formula, symmetry, case, method, remark, enthalpy relative to the Pnma structure [meV/atom]
PdSi, Pmmn, at 1.5 GPa, WC, doubtful: it includes the strain energy of another functional's geometry, 35.11